1. LaAlO3 in I4/mcm, neutral La-on-Al antisite, 40-atom cell, from the pure elements: PET-OMat-S (machine-learned potential) formation energy 5.1 eV
2. Ru2Cl3Br3 in Amm2, neutral Ru-on-Cl antisite (site 1 of 2), 32-atom cell, from the pure elements: PET-OMat-S (machine-learned potential) (remark: doubtful: it includes the strain energy of another functional's geometry) formation energy 4.9 eV
3. Zr₂CN in P4/mmm, neutral Va_N defect, 32-atom supercell, referenced to the pure elements: DFT-PBEsol formation energy 3.7 eV
4. ordered Sn₀.₂Si₀.₈C in P3m1, neutral Va_Si defect (site 2 of 4), 40-atom supercell, referenced to the pure elements: SCAN (remark: doubtful: it includes the strain energy of another functional's geometry) formation energy 6.9 eV
5. NiAs-type SnCu in P63/mmc, neutral H interstitial, 32-atom cell, Cu-rich: DFT-r2SCAN (remark: doubtful: it includes the strain energy of another functional's geometry) formation energy 1.0 eV
6. AuAlC2N4 in C2/m, neutral N vacancy (site 1 of 2), 24-atom cell, from the pure elements: DFT-PBE formation energy 2.4 eV
7. ordered PbZr₀.₅Ti₀.₅O₃ in Pm, neutral Tiᵢ defect, 30-atom supercell, referenced to the pure elements: DFT-PBEsol formation energy 1.3 eV
8. TiNbRu₂ in Fm3̄m, neutral Ru_Ti defect, 32-atom supercell, referenced to the pure elements: DFT-PBE formation energy 1.4 eV
9. SrLuCuS₃ in Cmcm, neutral Va_Cu defect, 36-atom supercell, referenced to the pure elements: WC (remark: doubtful: it includes the strain energy of another functional's geometry) formation energy 1.1 eV
10. NbCo₂Al in P4/mmm, neutral Co_Nb defect, 32-atom supercell, referenced to the pure elements: MACE-MPA-0 (machine-learned potential) formation energy 0.6 eV
11. ordered Ge₀.₃₇₅Si₀.₆₂₅ in P3m1, neutral Ge_Si defect (site 3 of 5), 32-atom supercell, Si-rich conditions: DFT (LDA) formation energy -0.1 eV
12. Mg2ZnO3 in P21/m, neutral O vacancy (next to 3 Mg and 3 Zn), 24-atom cell, from the pure elements: DFT (LDA) formation energy 5.7 eV
13. ordered Sb₂Se₀.₅Te₂.₅ in C2/m, neutral Sbᵢ defect, 30-atom supercell, referenced to the pure elements: r2SCAN+rVV10 (remark: doubtful: it includes the strain energy of another functional's geometry) formation energy 3.0 eV
14. 4H-SnS₂ in P6₃mc, neutral Va_S defect (site 2 of 2), 24-atom supercell, S-rich conditions: SevenNet-l3i5+D3(BJ) (machine-learned potential) formation energy 1.7 eV
15. SnGeSTe in R3m, neutral Te vacancy, 28-atom cell, from the pure elements: r2SCAN+rVV10 formation energy 2.1 eV
16. Zn₂HgSeTe₂ in P3m1, neutral Va_Zn defect (next to 3 Se and 1 Te), 24-atom supercell, referenced to the pure elements: PET-MAD-S 1.6 (machine-learned potential) formation energy 2.2 eV
17. TaPt₃SSe₇ in P3m1, neutral Va_Pt defect (site 3 of 3), 36-atom supercell, referenced to the pure elements: DFT-PBE (remark: doubtful: it includes the strain energy of another functional's geometry) formation energy 2.7 eV
18. Nb4AsP3 in Cm, neutral Nb vacancy (site 2 of 4), 24-atom cell, from the pure elements: AM05 (remark: doubtful: it includes the strain energy of another functional's geometry) formation energy 4.7 eV
19. Si in I4₁/amd, neutral Cuᵢ defect, -0.8% biaxial (001) strain, 32-atom supercell, elemental reference states: SevenNet-l3i5 (machine-learned potential) formation energy 1.2 eV
20. Al₂CS in Cm, neutral Va_Al defect (3-fold site), -1.6% biaxial strain in the (112̄0) plane of the ordered structure, 32-atom supercell, referenced to the pure elements: DFT-PBEsol formation energy 6.1 eV
21. ordered Hg₀.₆Zn₀.₄Se₀.₂Te₀.₈ in Cm, neutral Se_Hg defect (site 2 of 3), 30-atom supercell, referenced to the pure elements: DFT-r2SCAN formation energy 1.5 eV
22. ScGaAlN₃ in P3m1, neutral Va_Ga defect, 24-atom supercell, referenced to the pure elements: r2SCAN+rVV10 (remark: doubtful: it includes the strain energy of another functional's geometry) formation energy 6.3 eV
23. ordered In₀.₅Ga₀.₅N in R3m, neutral Va_Ga defect, 28-atom supercell, referenced to the pure elements: MACE-MPA-0+D3(BJ) (machine-learned potential) formation energy 6.6 eV
24. As2Se3, neutral Se-on-As antisite (6-fold site) in a sheet, 30-atom cell, Se-rich: DFT-PBE (remark: doubtful) formation energy 0.9 eV
25. GeSi₂N₄ in P2₁/m, neutral Si_Ge defect, 28-atom supercell, referenced to the pure elements: AM05 (remark: doubtful: it includes the strain energy of another functional's geometry) formation energy -2.6 eV
26. marcasite-type RuAs₂ in Pnnm, neutral Asᵢ defect, 24-atom supercell, Ru-rich conditions: DFT-PBEsol formation energy 5.4 eV
27. fluorite CaF₂, neutral Va_Ca defect, 24-atom supercell, Ca-rich conditions: DFT (LDA) (remark: doubtful: it includes the strain energy of another functional's geometry) formation energy 14.8 eV
28. Cs₂NaAlCl₆ in Fm3̄m, neutral Hᵢ defect, 30-atom supercell, referenced to the pure elements: PBE+D3(BJ) (remark: doubtful: it includes the strain energy of another functional's geometry) formation energy 2.4 eV
29. Ca₂GeO₄ in P2₁/c, neutral Ge_Ca defect (site 2 of 2), 28-atom supercell, referenced to the pure elements: MACE-MPA-0 (machine-learned potential) formation energy 4.6 eV
30. fluorite-type CoSi₂ in Fm3̄m, neutral Va_Si defect, 48-atom supercell, Si-rich conditions: SevenNet-l3i5 (machine-learned potential) formation energy 1.9 eV
31. Cd₂HgS₃ in I4̄m2, neutral S_Hg defect, +1% biaxial (001) strain, 30-atom supercell, elemental reference states: PET-OMat-S (machine-learned potential) formation energy 2.2 eV
32. C54 TiSi₂, neutral Va_Ti defect, 36-atom supercell, Si-rich conditions: DFT-PBEsol formation energy 2.1 eV